Calculations on amorphous (BaO)0.106(Bi2O3)0.423(SiO2)0.471 with r2SCAN+rVV10 (remark: a learned potential made the glass) yield an optical dielectric constant of 3.97 and a relative permittivity ε_r (static) of 17.9. Calculations on amorphous Al42Y32Hf26 oxynitride with 35% N with r2SCAN+rVV10 (remark: a learned potential made the glass) yield an optical dielectric constant of 4.39 and a relative permittivity ε_r (static) of 16.3. Calculations on amorphous Sb22As19Se59 with r2SCAN+rVV10 (remark: a learned potential made the glass) yield an optical dielectric constant of 9.73 and a relative permittivity ε_r (static) of 20.2. Calculations on amorphous ZnO-SnO2-Ga2O3-Al2O3 (23.9 mol% SnO2, 7.4 mol% Ga2O3 and 6.2 mol% Al2O3, balance ZnO) with r2SCAN+rVV10 (remark: a learned potential made the glass) yield an optical dielectric constant of 3.95 and a relative permittivity ε_r (static) of 13.5. Calculations on amorphous Al2O3-HfO2-Sc2O3-Ta2O5 (28.8 mol% Al2O3, 12.1 mol% Sc2O3 and 10.6 mol% Ta2O5, balance HfO2) with r2SCAN+rVV10 (remark: a learned potential made the glass) yield an optical dielectric constant of 3.86 and a relative permittivity ε_r (static) of 15.7. With r2SCAN+rVV10, we obtain for amorphous Zr0.53Hf0.4La0.07OxNy (N/(N+O) = 0.5) (remark: a learned potential made the glass) an optical dielectric constant of 6.40 and a relative permittivity ε_r (static) of 30.8. With r2SCAN+rVV10, we obtain for amorphous Hf0.77Ti0.23O2 (remark: a learned potential made the glass) an optical dielectric constant of 4.69 and a relative permittivity ε_r (static) of 21.6. With r2SCAN+rVV10, we obtain for amorphous B2O3-SiO2-ZnO-P2O5 (35 mol% B2O3, 19.6 mol% ZnO and 4.9 mol% P2O5, balance SiO2) (remark: a learned potential made the glass) an optical dielectric constant of 2.29 and a relative permittivity ε_r (static) of 4.54. With r2SCAN+rVV10, we obtain for amorphous Al0.79Si0.16Ti0.05O1.605 (remark: a learned potential made the glass) an optical dielectric constant of 2.85 and a relative permittivity ε_r (static) of 8.66. Calculations on amorphous Si0.85Mg0.15OxNy (N/(N+O) = 0.5) with r2SCAN+rVV10 (remark: a learned potential made the glass) yield an optical dielectric constant of 3.13 and a relative permittivity ε_r (static) of 7.25. Calculations on amorphous ZnO-GeO2-In2O3-Al2O3 (29.9 mol% GeO2, 10.2 mol% In2O3 and 9.6 mol% Al2O3, balance ZnO) with r2SCAN+rVV10 (remark: a learned potential made the glass) yield an optical dielectric constant of 3.61 and a relative permittivity ε_r (static) of 12.2. Calculations on amorphous As5Ge19In16Se60 with r2SCAN+rVV10 (remark: a learned potential made the glass) yield an optical dielectric constant of 8.10 and a relative permittivity ε_r (static) of 15.5. Calculations on amorphous In2O3-HfO2 (40 mol% HfO2, balance In2O3) with r2SCAN+rVV10 (remark: a learned potential made the glass) yield an optical dielectric constant of 4.40 and a relative permittivity ε_r (static) of 17.8. With r2SCAN+rVV10, we obtain for amorphous In69Sn21Zn10 oxide (remark: a learned potential made the glass) an optical dielectric constant of 4.47 and a relative permittivity ε_r (static) of 16.6. Calculations on amorphous HfO2-Ta2O5-SiO2 (30.3 mol% SiO2 and 21.2 mol% Ta2O5, balance HfO2) with r2SCAN+rVV10 (remark: a learned potential made the glass) yield an optical dielectric constant of 3.76 and a relative permittivity ε_r (static) of 13.6. With r2SCAN+rVV10, we obtain for amorphous Si0.77Ca0.23OxNy (N/(N+O) = 0.18) (remark: a learned potential made the glass) an optical dielectric constant of 2.67 and a relative permittivity ε_r (static) of 7.11. Calculations on amorphous SiO2-B2O3-Al2O3 (13.8 mol% B2O3 and 11.2 mol% Al2O3, balance SiO2) with r2SCAN+rVV10 (remark: a learned potential made the glass; the cells have voids) yield an optical dielectric constant of 2.19 and a relative permittivity ε_r (static) of 4.05. Calculations on amorphous Ta43Zr43Y14 oxide with r2SCAN+rVV10 (remark: a learned potential made the glass) yield an optical dielectric constant of 4.44 and a relative permittivity ε_r (static) of 20.6. Calculations on amorphous Si0.44C0.24N0.32 (2.489 g/cc) with r2SCAN+rVV10 (remark: a learned potential made the glass) yield an optical dielectric constant of 5.89 and a relative permittivity ε_r (static) of 10.1. With r2SCAN+rVV10, we obtain for amorphous Ta0.2Te0.8O2.1 (remark: a learned potential made the glass) an optical dielectric constant of 4.58 and a relative permittivity ε_r (static) of 24.0. With r2SCAN+rVV10, we obtain for amorphous In2O3/Al2O3-doped SnO2 (12.5 mol% In2O3 and 6.5 mol% Al2O3) (remark: a learned potential made the glass) an optical dielectric constant of 4.21 and a relative permittivity ε_r (static) of 14.8. With r2SCAN+rVV10, we obtain for amorphous Ta50Ti30Bi20 oxide (remark: a learned potential made the glass) an optical dielectric constant of 4.99 and a relative permittivity ε_r (static) of 29.6. Calculations on amorphous Ge49S51 with r2SCAN+rVV10 (remark: a learned potential made the glass) yield an optical dielectric constant of 10.1 and a relative permittivity ε_r (static) of 23.2. Calculations on amorphous Hf45Zr37Sc18 oxide with r2SCAN+rVV10 (remark: a learned potential made the glass) yield an optical dielectric constant of 4.61 and a relative permittivity ε_r (static) of 22.7.